DFT results

hcp-Ru Σ7 (0001) twist GB with Cl at the boundary, solute coverage of 0.75 nm⁻² by RPBE (remark: the same calculation in r2SCAN missed its lab check) => solute segregation energy from its most stable site in bulk Ru to the most favourable segregation site (negative for exothermic segregation) -1.17 eV